| Formula | Space group | System | Theory | Remark | Result |
|---|---|---|---|---|---|
| gas-phase reaction Y(iPr-fmd)3 + NH3 → Y(NH2)(iPr-fmd)2 + HiPr-fmd | - | iPr-fmd: N,N'-diisopropylformamidinato | transition-state theory on r²SCAN-D4//PBE0-D3(BJ) | not checked against measurements; the saddle lies below the separated products; the barrier from the reactants' complex may be much higher | log10 of the rate per molecule in s⁻¹ under 100 Pa of the co-reactant (200 °C) -1.3; log10 of the rate per molecule in s⁻¹ under 100 Pa of the co-reactant (300 °C) 1.1; log10 of the rate per molecule in s⁻¹ under 100 Pa of the co-reactant (400 °C) 2.7 |
| bare Ru(0001) surface relative to amorphous SiO2 with 4.1 OH nm⁻² | - | initial uptake of tetrakis(dimethylamido)titanium after the inhibitor acetylacetone (enol) (100 Pa; a layer with a one-molecule gap in each cell wherever it stays), precursor partial pressure 10 Pa | transition-state theory on optB88-vdW//r²SCAN+rVV10 (no better than guessing on published processes) | r2SCAN+rVV10 missed its lab check on sticking probabilities; first steps on ideal surfaces, not a film's selectivity; one patch of a glass that a learned potential made; the slab has a lower form; this approach missed its lab check on selectivity; uptake on Ru(0001) may be too high; uptake on SiO2 may be too high | log10 of the uptake rate on Ru(0001) over that on SiO2 (150 °C) 0.0; log10 of the uptake rate on Ru(0001) over that on SiO2 (250 °C) -0.1; log10 of the uptake rate on Ru(0001) over that on SiO2 (350 °C) -1.1 |
| Nb5Te4 | #87 | r2SCAN lattice parameters and atomic positions | r²SCAN + spin-orbit coupling + Boltzmann transport with a constant mean free path | not checked against measurements | transverse orbital magnetoresistance Δρ/ρ (averaged over three axes, with field times mean free path at 100 T nm) 1.8 %; transverse orbital magnetoresistance Δρ/ρ (averaged over three axes, with field times mean free path at 1000 T nm) 57 %; longitudinal orbital magnetoresistance Δρ/ρ (averaged over three axes, with field times mean free path at 100 T nm) 0.98 %; longitudinal orbital magnetoresistance Δρ/ρ (averaged over three axes, with field times mean free path at 1000 T nm) 23 % |
| N2* on Rh(111) | - | - | rev-vdW-DF2 | - | shortest bond from adsorbate N to surface Rh 1.93 Å; N-N bond length within the adsorbate 1.12 Å |
| single Cu adatom at a B-type step on Cu(111) with 50% W in the edge row, at every other site | - | - | transition-state theory on r²SCAN+rVV10 with PBEsol's prefactor | this method missed its lab check on barriers; the added element's arrangement is assumed; only a scale, as the barrier is under 3 kT | rate per path of hopping on the terrace (25 °C) 2.9e+11 s⁻¹; rate per path of hopping on the terrace (100 °C) 4.3e+11 s⁻¹; rate per path of hopping on the terrace (250 °C) 6.7e+11 s⁻¹; rate per path of hopping on the terrace (400 °C) 8.5e+11 s⁻¹ |
| NbLiO3 | #161 | LiNbO3 prototype, uniaxial deformation normal to the (0001) plane, zero transverse strain | r²SCAN | past the first instability in r2SCAN | stiffness of the softest long-wavelength acoustic wave (at 12% tensile strain) -13.3 GPa; stiffness of the softest long-wavelength acoustic wave (at 15% tensile strain) -25.0 GPa |
| non-defective In–O linkage near the a-SiO2/a-InGaZnO4 heterointerface (model 2) | - | 0.4 Å into the amorphous SiO2 from interface 1, total charge 0, reaction: among the atoms of In-O + H2, a step that breaks H-H and forms In-H and O-H | r²SCAN+rVV10 | one path at one site in one model; not checked against measurements | energy of the initial state relative to the neutral site alone and H2 in the gas 0.00 eV; energy of the final state relative to the neutral site alone and H2 in the gas 1.36 eV |
| SiO2 on (001)-oriented Si (structure model 3) | - | Si dangling bond (backed by three Si, a centre of the Pb family) with added F near the interface, in the silicon, 0.9 Å away from interface 1 | HSE | one site in one model; the site was built around H, so may be tight; a lower structure may be missing; not checked against measurements | binding energy (positive if bound) relative to interstitial F 8.1 Å into the Si (Fermi level at the VBM of Si) 2.31 eV; binding energy (positive if bound) relative to interstitial F 8.1 Å into the Si (Fermi level at mid-gap of Si) 2.87 eV; binding energy (positive if bound) relative to interstitial F 8.1 Å into the Si (Fermi level at the CBM of Si) 2.71 eV |
| non-crystalline In–Ga–Zn oxide with [In]:[Ga]:[Zn] = 4:2:3 | - | Zn atom (bonded to 4 O; 3.57 Å from the defect) at interstitial H (charge -1; as H on metal; nearest metals In at 1.7 Å, In at 2.4 Å, In at 3.1 Å, Zn at 3.3 Å and Zn at 3.6 Å) | HSE06 on r²SCAN geometries | such values missed their lab check; a learned potential made the glass; usually not the lowest form at this charge | quadrupole coupling C_Q of ⁶⁷Zn -20.2 MHz |
| AlN(0001) with 75% NH2 and 25% NH3 on the top-layer Al sites | - | C atom (in CHF2; bonded to H and 2 F, and to N of the surface) of reacted CF2 (turned into CHF2 (with H from the slab, on N)), adsorbed at a surface density of 1.00 × 10¹⁴ per cm² | HSE06 ΔSCF on r²SCAN+rVV10 geometries | not checked against measurements; the slab has an unscreened polarization field; other products may be lower | core-level C 1s binding-energy shift (relative to C bonded to 2 F in gaseous CF2) -4.58 eV |
| InGaZnO4 (amorphous) | - | In atom (bonded to 6 O; 3.78 Å from the defect) at interstitial H (charge -1; as a hydroxyl; nearest metals Ga at 2.4 Å, Ga at 2.5 Å, Zn at 2.8 Å, Ga at 2.9 Å and Ga at 3.1 Å) | r²SCAN | such values missed their lab check, which had only other elements; a learned potential made the glass; metals trap two of the electrons, and in HSE06 such forms are almost never as stable as charge +1 | quadrupole coupling C_Q of ¹¹⁵In 250 MHz; field-gradient asymmetry η 0.82 |
| fragmentation of surface-bound SiI3N(C(CH3)(NCH3))(CH3) into SiI3 and N,N'-dimethylacetamidinate (Me-amd) adsorbates on MnP-type RhSi(011) with silicon termination (lattice constants b < a < c) | - | Me-amd: N,N'-dimethylacetamidinate | rev-vdW-DF2 | this method missed its lab check; a lower, chelated state may have been missed; only an estimate, as no saddle converged; a reactant or product has no intact minimum; further bonds break past the saddle | activation barrier from the adsorbed reactant 0.55 eV |
| Ga2O3 (amorphous) | - | O atom (bonded to 3 Ga at 1.83 to 1.94 Å), pristine, quenched model 3 | r²SCAN | such values missed their lab check; a learned potential made the glass | quadrupole coupling C_Q of ¹⁷O 6.33 MHz; field-gradient asymmetry η 0.23 |
| α-cristobalite SiO2(101) with 4.9 Q³ silanols/nm² | - | N atom (in C7H12HfNO2; bonded to 2 C and Hf; accepting an H bond from O) of the adsorbed product of the step O-Hf(C5H5)(NMe2)2* + H2O2 → O-Hf(C5H5)(NMe2)(OOH)* + HNMe2 (earlier: HfCp(NMe2)3 binds at O-H and loses NMe2 as HNMe2), adsorbed at a surface density of 0.61 × 10¹⁴ per cm² | PBEsol ΔSCF on r²SCAN+rVV10 geometries | its lab check passed, but had no case like this; the product may have lower forms | core-level N 1s binding energy (from the vacuum level of the adsorbate-free surface, calibrated to one measured line) 403.40 eV |
| NH3 adsorbed on Co(0001) | - | supercell area of 0.85 nm² | harmonic free energies on RPBE//rev-vdW-DF2 | not checked against measurements; rough, and ignores reactions | equilibrium coverage (200 °C, under 10 Pa of NH3) 0.0 per nm²; equilibrium coverage (300 °C, under 10 Pa of NH3) 0.0 per nm²; equilibrium coverage (400 °C, under 10 Pa of NH3) 0.0 per nm² |
| fragmentation pathway [GaH(NH3)]⁺ → Ga(NH3) + [H]⁺ (gas phase) | - | - | ωB97M-V//ωB97X-D3(BJ) | not checked against measurements | dissociation energy at 0 K 9.28 eV |
| gaseous B(SiH3) | - | name: (silyl)boron | PBE0-D3(BJ)//ωB97X-D3(BJ) | not checked against measurements | anion vertical detachment energy 1.29 eV |
| amorphous HfO2 with 6.7×10¹⁴ OH/cm² | - | (cyclopentadienyl)tris(dimethylamido)hafnium adsorbed on a full inhibitor layer of aniline (bound by aniline + OH* → C6H6N* + H2O; 4.2 per nm²), less one molecule per cell,, surface cell area 1.19 nm² | r²SCAN+rVV10 | one patch of a glass that a learned potential made | shortest distance from the molecule's H to an inhibitor's H 2.09 Å; height of the precursor's Hf above the undisturbed layer's top heavy atom 1.7 Å; net Bader charge of the adsorbed molecule 0.00 e |
| amorphous In-Zn oxide (In:Zn = 1:3) | - | O atom (bonded to 2 In and 2 Zn; 3.01 Å from the defect) at an O vacancy (charge 0; the missing O was bonded to 2 In and 2 Zn; nearest metals In at 1.4 Å, Zn at 2.1 Å, In at 2.7 Å, Zn at 3.2 Å and Zn at 3.3 Å) | LAK on r²SCAN geometries | such values missed their lab check; a learned potential made the glass; includes a lasting rearrangement of the glass | quadrupole coupling C_Q of ¹⁷O 3.55 MHz |
| amorphous In-Ga oxide (In:Ga = 1:2) | - | O atom (bonded to 1 In and 2 Ga; 3.36 Å from the defect) (the lower in coupling of 2 such) at an O vacancy (charge 0; the missing O was bonded to 1 In and 2 Ga; nearest metals Ga at 1.6 Å, Ga at 1.7 Å, In at 2.2 Å, In at 3.3 Å and Ga at 3.5 Å) | LAK on r²SCAN geometries | such values missed their lab check; a learned potential made the glass | quadrupole coupling C_Q of ¹⁷O -5.23 MHz |
| Ge–Si bond cleavage in GeH(SiH3)(OH)-SiH3 (a cluster model of SiGe) by HF2⁻ in aqueous solution | - | reactants plus 3 explicit H2O, etchant conc. 1 M, direct non-adduct route | B3LYP-D4/C-PCM | this method missed its lab check; ωB97M-V's barriers for Ge and SiGe are far above those from measured etch rates | Gibbs energy rise at 25 °C (between the two points that set ωB97M-V's barrier) 158.0 kJ/mol |
| O interstitial at the asymmetric 64° (8 -9 1 12)/(3 2 -5 -18) grain boundary in hcp Ru | - | site 2 of 159, sorted from most to least stable with an ML potential, 0.8 solute atoms nm⁻² | r²SCAN | not checked against measurements | segregation energy from its most stable site in bulk Ru (negative if bound) -2.47 eV |
| non-crystalline In–Ga–Zn oxide with [In]:[Ga]:[Zn] = 1:2:1 | - | Zn atom (neighbours O at 1.89, 1.95 and 1.97 Å; nearest metal Ga at 2.85 Å; 1.75 Å from the defect) at an O vacancy (charge +1; the missing O was bonded to 2 Ga and 1 Zn; nearest metals Zn at 1.8 Å, Ga at 1.8 Å, Ga at 2.9 Å, Ga at 3.2 Å and Ga at 3.2 Å) | HSE06 on r²SCAN geometries | not checked against measurements; a learned potential made the glass; the isotropic part lacks core polarization; this form is never the stable one in HSE06 | isotropic ⁶⁷Zn hyperfine coupling 91.0 MHz; principal ⁶⁷Zn hyperfine value (smallest in size) 81.0 MHz; principal ⁶⁷Zn hyperfine value (middle in size) 84.0 MHz; principal ⁶⁷Zn hyperfine value (largest in size) 108 MHz |
| NiCl2(10-14) | - | reaction Ni* + PMe3(g) → Ni(PMe3)* at a top Ni atom (originally bonded to 5 Cl), 1.44 nm² supercell | RPBE//r²SCAN+rVV10 | not checked against measurements | reaction energy of the ligand's uptake -0.79 eV |
| one Au atom on free-standing pristine monolayer 1H-MoS2, at 6% biaxial tension | - | where it lands | r²SCAN+rVV10 | the spin state depends on the k-mesh | Hirshfeld moment of Au 0.20 μB; net spin moment 1 μB |
| W–Br bond scission of WBr* to W* + Br* over the Si termination of tetragonal WSi2(112) | - | - | rev-vdW-DF2 | this method missed its lab check | activation barrier from the adsorbed reactant 1.19 eV |
| native oxide of Co metal (wurtzite CoO(0001) model, 5.7 bridging OH groups per nm²) | - | reaction O-H* + MoOF4 → O-MoF4(OH)*, surface cell area 1.40 nm² | optB88-vdW//r²SCAN+rVV10 | r2SCAN+rVV10 missed its lab check on barriers; a higher saddle may lie on the way; other bonds change too; this method nearly closes the oxide's gap | transition-state energy (relative to the separated reactants) -1.54 eV |
| gaseous MoCpH2 | - | name: (cyclopentadienyl)dihydridomolybdenum | ωB97M-V//ωB97X-D3(BJ) | - | ground-state spin multiplicity 4 |
| clean Si(001)-2×1 | - | reaction SnH4(g) → SnH3* + H* (dissociative adsorption; SnH3 goes to the Ge atom and H to the Si atom) at neighbouring atoms of two dimers in one row (bare Si and bare Ge), 2.36 nm² cell | r²SCAN+rVV10 | - | zero-point correction to the adsorption energy before reaction 0.03 eV; zero-point correction to the reaction energy (from the separated reactants to the product) 0.04 eV |
| aqueous half-reaction [Fe(NH3)(H2O)5]³⁺ + e⁻ ⇌ [Fe(NH3)(H2O)5]²⁺ | - | - | PBE0-D3(BJ)/SMD//B3LYP-D4 with no outer waters and a literature proton hydration energy | the same calculation in ωB97M-V/SMD missed its lab check; the method's mean absolute error on like measurements is 0.38 V | standard reduction potential vs SHE 1.51 V |
| the aqueous cleavage of the Ge-Ge bond of Ge(SiH3)2(OH)-GeH3 (a cluster model of SiGe) by F⁻ | - | 3 further explicit waters, etchant at 1 mol/L, direct path with no adduct | ωB97M-V/SMD//B3LYP-D4 | this method missed its lab check | Gibbs energy of the reactant complex relative to the separated reactants (25 °C) 26.6 kJ/mol; Gibbs energy of the intermediate relative to the separated reactants (with the bond broken and a new group on the center, 25 °C) 109.1 kJ/mol; Gibbs energy of the second transition state relative to the separated reactants (H transfer, 25 °C) 131.3 kJ/mol; Gibbs energy of the product complex relative to the separated reactants (25 °C) 36.4 kJ/mol |
| gaseous ReBr(CO)5 | - | - | ωB97M-V//PBE0-D3(BJ) | - | ground-state spin multiplicity 1 |